double perovskite Ba$_2$ScNbO$_6$ (window: 120 450) was studied in r²SCAN, where its strongest Raman line between 120 and 450 cm⁻¹ equals 400 cm⁻¹, its scattering efficiency of the strongest Raman line between 120 and 450 cm⁻¹ equals 68.3 10⁻⁹ per cm and steradian, its scattering efficiency of all the Raman lines between 120 and 450 cm⁻¹, longitudinal ones aside equals 68.3 10⁻⁹ per cm and steradian, its share of the strongest Raman line between 120 and 450 cm⁻¹ in the area of all above 50 cm⁻¹, longitudinal ones aside equals 27 % and its highest vibration at Γ, without the longitudinal shift equals 794 cm⁻¹.